{"formula": "Pt2CuAl2", "sg": "#156", "xc": "PBE", "remark": "doubtful: it includes the strain energy of another functional's geometry", "E_form [eV/atom]": -0.64}
{"formula": "Pt4Ni2Ge2Si", "sg": "#38", "case": "ε_biax = -1% in the (001) plane", "xc": "PET-OMat-S (machine-learned potential)", "total energy per atom referenced to zero strain [meV atom⁻¹]": 2.095, "average of the two in-plane principal stresses (tension taken as positive) [GPa]": -2.308}
{"formula": "Ge3Si5", "sg": "#156", "case": "ε_biax = -1% in the (0001) plane", "xc": "Tersoff (force field)", "total energy per atom referenced to zero strain [meV atom⁻¹]": 2.699, "average of the two in-plane principal stresses (tension taken as positive) [GPa]": -2.094}
{"formula": "CaSrRu2O6", "sg": "#44", "xc": "PBE", "E_form [eV/atom]": -1.81}
{"formula": "FePO4", "sg": "#181", "xc": "PBEsol", "remark": "not the ground state", "E_form [eV/atom]": -1.86, "observed": "FePO4 (phase not stated): formation enthalpy = -1297.5 kJ/mol (298 K)"}
{"formula": "In2GaSbAs2", "sg": "Imm2", "xc": "PBEsol", "ρ_calc [g/cm^3]": 5.589, "average nearest-neighbour interatomic distance [angstrom]": 2.550, "cell length a [angstrom]": 4.312, "b-axis length [angstrom]": 12.87, "c [angstrom]": 6.114, "average nearest-neighbor distance at the 4-coordinate Sb site [angstrom]": 2.728}
{"formula": "BiSb3Se2Te4", "sg": "#8", "case": "under uniaxial strain of +1.5% in the [010] direction", "xc": "rev-vdW-DF2", "total energy per atom referenced to zero strain [meV atom⁻¹]": 1.175, "uniaxial stress σ (positive in tension) [GPa]": 0.748}
{"formula": "Mn2BiSb2O7", "sg": "#36", "xc": "PBE+U", "maximum local spin moment [μB]": 4.410}